Simulation summary

tetragonal Pt5AlSi(112) in No. 123 by DFT (r2SCAN) → work function 5.3 eV
ZrMnGe in Pnma, (112) surface by DFT (r2SCAN) → work function 4.1 eV
Ta4MnAl7 in R-3m, (11-20) surface by DFT (r2SCAN) → work function 4.3 eV
Rb7Ce4GdS12 in P2/m, (131) surface by DFT (r2SCAN) → work function 3.6 eV
L21 Ru2FeSn(311) by DFT (r2SCAN) → work function 4.3 eV
tetragonal BaCaScGaSnO3(103) in No. 129 by DFT (r2SCAN) → work function 2.5 eV
tetragonal Hf2TiOs2Pd2(001) in No. 139 by DFT (r2SCAN) → work function 4.8 eV
LiIr4Al3 in I4/mmm, (112) surface by r²SCAN+rVV10 → work function 4.4 eV
orthorhombic Ta5GaSi3(111) in No. 62 by DFT (r2SCAN) → work function 4.2 eV
orthorhombic MnIr3Ga2(100) in No. 71 by DFT (r2SCAN) → work function 5.0 eV
CoNi2B in Pnma, (110) surface by DFT (r2SCAN) → work function 5.0 eV
Ta5Cr2C5 in I4/mmm, (110) surface by DFT (r2SCAN) → work function 3.9 eV
orthorhombic Cs3YRu4Si2P2(010) in No. 63, alt. termination by r²SCAN+rVV10 → work function 2.3 eV
RuIrGa3 in I4mm, (110) surface by DFT (r2SCAN) → work function 4.8 eV
hexagonal Mo2Tc2C3(20-21) in No. 194 by DFT (PBEsol) → work function 4.9 eV
chromium germanium carbide MAX phase(10-12) by DFT (r2SCAN) → work function 4.4 eV
monoclinic WMo2Al8(112) in No. 12 by DFT (r2SCAN) → work function 4.3 eV
IrCu17P9 in I-4m2, (100) surface by DFT (r2SCAN) → work function 4.7 eV
SnTe3 in C2/m, (101) surface by r²SCAN+rVV10 → work function 5.0 eV
tetragonal TiVSb4(101) in No. 124 by DFT (r2SCAN) → work function 4.3 eV
tetragonal BaSc4Ir3Cu(001) in No. 129 by DFT (r2SCAN) → work function 2.2 eV
SrCu2Si in P63/mmc, (11-24) surface by DFT (r2SCAN) → work function 3.2 eV
CaCu5-type ThFe5(11-22) by DFT (r2SCAN) → work function 3.7 eV
monoclinic In3Te2Se2(40-1) in No. 12 by r²SCAN+rVV10 → work function 4.5 eV
tetragonal MnFe3Al4(110) in No. 123 by DFT (r2SCAN) → work function 4.5 eV
orthorhombic MnTa3O6(101) in No. 71 by DFT (r2SCAN) → work function 3.3 eV
tetragonal TbNiB(001) in No. 129 by DFT (r2SCAN) → work function 3.3 eV
orthorhombic Ba3IrC(104) in No. 47 by DFT (r2SCAN) → work function 2.2 eV
orthorhombic Y2Ge5(113) in No. 59 by DFT (r2SCAN) → work function 4.0 eV
tetragonal Ti2TcAl(103) in No. 123 by DFT (r2SCAN) → work function 4.3 eV
orthorhombic ScNi4Si(201) in No. 65, spin polarisation off by DFT (r2SCAN) → work function 4.5 eV
orthorhombic Mg3Ni2(110) in No. 65, spin polarisation off by DFT (r2SCAN) → work function 3.2 eV